First-principles data

compound & symmetry & case & functional & remark & result \\
\hline
zircon-type ZrSiO4 & - & phosphorus dopant on a silicon site next to a nitrogen dopant on an oxygen site, charge +1, spin 1/2, about Cs symmetry, nucleus: N with 1 P at 1.63 Å and 2 Zr at 2.26 to 2.33 Å, part of the defect and with the most spin & HSE06 & - & isotropic hyperfine parameter A_iso of ¹⁴N 24.7 MHz; nitrogen-14 anisotropic hyperfine parameter (A∥ − a)/2 38.6 MHz; ¹⁴N NQCC 5.41 MHz; nuclear quadrupole coupling asymmetry η 0.71; N↑ − N↓ in the atom's Voronoi cell 0.842 electrons; net s-electron spin within the atom's projector augmented-wave sphere 0.019 electrons \\
wurtzite aluminum nitride & P6_3mc, No. 186 & lithium dopant on an aluminum site next to a gallium dopant on an aluminum site, charge +1, spin 3/2, about Cs symmetry, nucleus: N with 3 Al at 1.87 Å and 1 Li at 2.01 Å, 3.28 Å from the atom with the most spin & PBEsol on HSE06 geometries & - & isotropic hyperfine parameter A_iso of ¹⁴N 3.73 MHz; nitrogen-14 anisotropic hyperfine parameter (A∥ − a)/2 3.91 MHz; ¹⁴N NQCC 1.62 MHz; N↑ − N↓ in the atom's Voronoi cell 0.309 electrons \\
h-BN & P63/mmc & Be on B's site, at the measured lattice, charge 0, spin 1/2, about C2v symmetry, nucleus: N with 3 B at 1.44 to 1.47 Å, 4.45 Å from the atom with the most spin & HSE06 & - & isotropic hyperfine parameter A_iso of ¹⁴N 2.65 MHz; nitrogen-14 anisotropic hyperfine parameter (A∥ − a)/2 3.30 MHz; N↑ − N↓ in the atom's Voronoi cell 0.063 electrons; net s-electron spin within the atom's projector augmented-wave sphere 0.002 electrons; integrated p spin density inside the atomic PAW sphere 0.045 electrons \\
wurtzite gallium nitride & - & rhodium at an interstitial site, charge +2, spin 1/2, about Cs symmetry, nucleus: N with 4 Ga at 1.94 to 2.06 Å and 1 Rh at 2.28 Å, 2.28 Å from the atom with the most spin & HSE06 & - & isotropic hyperfine parameter A_iso of ¹⁴N 39.3 MHz; nitrogen-14 anisotropic hyperfine parameter (A∥ − a)/2 5.08 MHz; ¹⁴N NQCC 0.75 MHz; nuclear quadrupole coupling asymmetry η 0.60; N↑ − N↓ in the atom's Voronoi cell 0.105 electrons; net s-electron spin within the atom's projector augmented-wave sphere 0.014 electrons \\
α-alumina & - & nitrogen dopant on an oxygen site next to a germanium dopant on an aluminum site, charge +1, spin 1/2, about C1 symmetry, nucleus: N with 1 Ge at 1.85 Å and 3 Al at 1.92 to 2.10 Å, part of the defect and with the most spin & r²SCAN on HSE06 geometries & in a test radical the isotropic part was over 25% off the all-electron value & isotropic hyperfine parameter A_iso of ¹⁴N 47.0 MHz; nitrogen-14 anisotropic hyperfine parameter (A∥ − a)/2 38.4 MHz \\
sinoite (disilicon dinitride oxide) & - & oxygen-on-nitrogen antisite next to a nitrogen-on-oxygen antisite, charge -1, spin 1/2, about C1 symmetry, nucleus: N with 2 Si at 1.61 to 1.62 Å, part of the defect, 4.41 Å from the atom with the most spin & r²SCAN on HSE06 geometries & this charge is never the stable one; in a test radical the isotropic part was over 25% off the all-electron value & isotropic hyperfine parameter A_iso of ¹⁴N 0.08 MHz; nitrogen-14 anisotropic hyperfine parameter (A∥ − a)/2 0.16 MHz \\
beta-silicon nitride & - & silicon-on-nitrogen antisite next to a magnesium dopant on a silicon site, charge 0, spin 1/2, on the N site with 3 Si at a mean 1.73 Å, about Cs symmetry, nucleus: N with 3 Si at 1.72 to 1.76 Å, 1.76 Å from the atom with the most spin, mean of 2 alike & HSE06 & - & isotropic hyperfine parameter A_iso of ¹⁴N 17.6 MHz; nitrogen-14 anisotropic hyperfine parameter (A∥ − a)/2 2.35 MHz; ¹⁴N NQCC -2.15 MHz; nuclear quadrupole coupling asymmetry η 0.06; N↑ − N↓ in the atom's Voronoi cell 0.048 electrons; net s-electron spin within the atom's projector augmented-wave sphere 0.006 electrons \\
cassiterite (tin dioxide) & - & antimony dopant on a tin site next to a nitrogen dopant on an oxygen site, charge +1, spin 1/2, about Cs symmetry, nucleus: N with 1 Sb at 2.07 Å and 2 Sn at 2.14 Å, part of the defect and with the most spin & DD-PBE0 on HSE06 geometries & - & isotropic hyperfine parameter A_iso of ¹⁴N 31.4 MHz; nitrogen-14 anisotropic hyperfine parameter (A∥ − a)/2 41.6 MHz; ¹⁴N NQCC 4.00 MHz; N↑ − N↓ in the atom's Voronoi cell 0.932 electrons \\
ordered Hf0.5Zr0.5O2 & Pc, No. 7 & nitrogen dopant on an oxygen site next to a lanthanum dopant on a hafnium site, polar orthorhombic phase, Hf and Zr in alternate (001) planes, charge +1, spin 1/2, on the O site with 2 Hf and 2 Zr at a mean 2.19 Å, about C1 symmetry, nucleus: N with 1 O at 1.36 Å, 1 Hf at 2.15 Å, 1 Zr at 2.15 Å and 1 La at 2.64 Å, part of the defect and with the most spin & DD-PBE0 on HSE06 geometries & this charge is never the stable one & isotropic hyperfine parameter A_iso of ¹⁴N 21.9 MHz; nitrogen-14 anisotropic hyperfine parameter (A∥ − a)/2 34.9 MHz; ¹⁴N NQCC -6.19 MHz; N↑ − N↓ in the atom's Voronoi cell 0.656 electrons \\
alpha-quartz silica & - & zirconium dopant on a silicon site next to a nitrogen dopant on an oxygen site, charge +2, spin 1/2, about C1 symmetry, nucleus: N with 1 O at 1.32 Å, 1 Si at 1.79 Å and 1 Zr at 2.17 Å, part of the defect and with the most spin & DD-PBE0 on HSE06 geometries & - & isotropic hyperfine parameter A_iso of ¹⁴N 37.8 MHz; nitrogen-14 anisotropic hyperfine parameter (A∥ − a)/2 33.4 MHz; ¹⁴N NQCC -5.73 MHz; N↑ − N↓ in the atom's Voronoi cell 0.649 electrons \\
cubic Y2O3 & Ia-3 & N on O's site next to a vacancy of Y, charge +1, spin 1/2, on the Y site with 6 O at a mean 2.28 Å, about C1 symmetry, nucleus: N with 2 O at 1.36 Å and 2 Y at 2.87 to 2.94 Å, part of the defect and with the most spin & r²SCAN on HSE06 geometries & in a test radical the isotropic part was over 25% off the all-electron value & isotropic hyperfine parameter A_iso of ¹⁴N 60.2 MHz; nitrogen-14 anisotropic hyperfine parameter (A∥ − a)/2 39.2 MHz \\